DFT results

DFT-r2SCAN predicts that WMo3Si8 (space group P4/mmm) has a density ρ of 7.21 g/cc, a ΔE vs. competing phases of 0 meV per atom, an E_coh of 5.62 eV atom⁻¹ and a total density of states (TDOS) at E_F of 0.07 per eV per atom.

DFT-r2SCAN gives the interface between a-Be2La2O5 and 4H-SiC (remark: a learned potential made the glass) a mass density of the insulator of 5.30 g/cc and an ε_inf (insulator) of 3.81.

r2SCAN+rVV10 with HSE06 band edges predicts that a Pt(001) coating on rock salt-structured LiF(110) has a φ_Bn of 7.05 eV.

r2SCAN+rVV10 predicts that the TaS2–monolayer SnS interface has a rigid work of separation of 0.443 J/m², a vertical separation d_z at the interface of 2.93 Å, a WF of the contact of 6.11 eV and a shift of the vacuum level caused by the 2D overlayer of -1.13 eV.

DFT-r2SCAN predicts that rhombohedral Ti2GaN (space group R-3m) has a shear modulus G of 105 GPa and a Young's modulus E of 261 GPa.

r2SCAN+rVV10 gives cubic ZrC(100) on cubic BaSe(100) (remark: this method failed a lab check: work of separation) a separation work of 0.658 J/m².

DFT-r2SCAN predicts that tetragonal BeGa2SiAs4 (space group I-42m) has a volume per atom of 21 Å3/atom.

r2SCAN+rVV10 predicts that R-3m B6As(10-11) on Fm-3m MgS(100) has a separation work of 0.928 J/m², a shortest nearest-neighbour distance across the interface of 1.91 Å and an interface dipole potential of 2.36 eV.

r2SCAN+rVV10 with HSE06 band edges gives tetragonal ZnF2(100) on rhombohedral SrCN2(01-12) a VBO (ZnF2 − SrCN2) of -4.16 eV and a CBO (ZnF2 − SrCN2) of -2.42 eV.

r2SCAN+rVV10 gives Fm-3m NaF(100) on P-421m AgYTe2(001) a separation work of 0.420 J/m², a shortest nearest-neighbour distance across the interface of 2.21 Å and an interface dipole potential of -2.02 eV.

r2SCAN+rVV10 gives tetragonal K2PtCl4(201) on orthorhombic Rb2PtS2(001) a separation work of 0.419 J/m², a shortest nearest-neighbour distance across the interface of 2.97 Å and an interface dipole potential of 1.66 eV.

DFT-r2SCAN gives hexagonal ZnSc4N3 (space group P63/mmc) an adhesion energy per unit area on GaN(10−10) from r2SCAN DFT of 3.06 J/m².